Calculated properties

PBEsol on rescaled r2SCAN geometries gives Fᵢ in CNTi₂ (I4₁/amd) (kick-out configuration with F on the N site, in equilibrium with 1 bar HF and 1 bar H₂, provided no compound precipitates) (remark: not checked against measurements; the lowest interstitial has a host atom off its site, which may take a high barrier to reach; in the undisturbed crystal it would dissolve less, bind to vacancies much more strongly and perhaps move faster) a log10 of the solubility in F atoms per host atom (100 °C) of -53.2, a log10 of the solubility in F atoms per host atom (400 °C) of -31.4 and a log10 of the solubility in F atoms per host atom (800 °C) of -21.2. PBEsol on rescaled r2SCAN geometries predicts that Fᵢ in CoSi₂ (cobalt silicide) (Fm3̄m) (in equilibrium with F₂ at 1 bar, compound phases excluded) (remark: not checked against measurements; beyond the dilute limit, so only a formal value) has a log10 of the solubility in F atoms per host atom (100 °C) of 4.6, a log10 of the solubility in F atoms per host atom (400 °C) of 1.3 and a log10 of the solubility in F atoms per host atom (800 °C) of -0.1. RPBE on rescaled r2SCAN geometries gives Fᵢ in Zr (P6₃/mmc) (in equilibrium with F₂ at 1 bar, compound phases excluded) (remark: not checked against measurements; beyond the dilute limit, so only a formal value) a log10 of the solubility in F atoms per host atom (100 °C) of 40.1, a log10 of the solubility in F atoms per host atom (400 °C) of 20.4 and a log10 of the solubility in F atoms per host atom (800 °C) of 11.3. r2SCAN predicts that Fᵢ in VSi₂ (vanadium silicide) (P6₂22) (p(HF) = p(H₂) = 1 bar, assuming no compound formation) (remark: not checked against measurements) has a log10 of the solubility in F atoms per host atom (100 °C) of -61.1, a log10 of the solubility in F atoms per host atom (400 °C) of -36.0 and a log10 of the solubility in F atoms per host atom (800 °C) of -24.3. r2SCAN+rVV10 on rescaled r2SCAN geometries predicts that interstitial F in TaB2 (P6/mmm) (under 1 bar of F2, if no compound forms) (remark: not checked against measurements; the real crystal is probably full of vacancies, unlike this ideal one) has a log10 of the solubility in F atoms per host atom (100 °C) of -48.1, a log10 of the solubility in F atoms per host atom (400 °C) of -28.7 and a log10 of the solubility in F atoms per host atom (800 °C) of -19.6. r2SCAN predicts that Fᵢ in Ti₂AlC (titanium aluminum carbide) (P6₃/mmc) (p(HF) = p(H₂) = 1 bar, assuming no compound formation) (remark: not checked against measurements; beyond the dilute limit, so only a formal value) has a log10 of the solubility in F atoms per host atom (100 °C) of 1.4 and a log10 of the solubility in F atoms per host atom (400 °C) of -1.3. r2SCAN+rVV10 on rescaled r2SCAN geometries gives Fᵢ in HfC (hafnium carbide) (Fm3̄m) (F kicks out one C and occupies its site, F₂ partial pressure of 1 bar, neglecting compound formation) (remark: not checked against measurements) a log10 of the solubility in F atoms per host atom (100 °C) of -5.0, a log10 of the solubility in F atoms per host atom (400 °C) of -4.1 and a log10 of the solubility in F atoms per host atom (800 °C) of -3.7.